Calculated properties

With r²SCAN, we obtain for heavily doped CdTe (F-43m) with 1.56% substitution of Cd by Al ([Al] = 2.3×10²⁰ cm⁻³) (periodic array of neutral dopants, at the undoped r2SCAN+rVV10 lattice, no spin-orbit coupling) (remark: the same calculation in HSE06 missed its lab check) a BM shift (undoped host, RBA, same electron density n) of 0.850 eV, an electron optical mass (pristine host, rigid-band model, same carrier concentration) of 0.275 m_e and an unscreened ħω_p (undoped host, rigid bands, same electron concentration) of 1.06 eV. Calculations on Se-substituted GaAlAs₂ (P-4m2, 6.25% of the As sublattice, dopant concentration 1.4×10²¹ cm⁻³) (ordered alloy, periodic array of neutral dopants, at the undoped r2SCAN lattice, no spin-orbit coupling) with LAK on r2SCAN geometries (remark: the same calculation in HSE06 missed its lab check) yield a BM shift (undoped host, RBA, same electron density n) of 0.372 eV, an electron optical mass (pristine host, rigid-band model, same carrier concentration) of 0.386 m_e and an unscreened ħω_p (undoped host, rigid bands, same electron concentration) of 2.21 eV.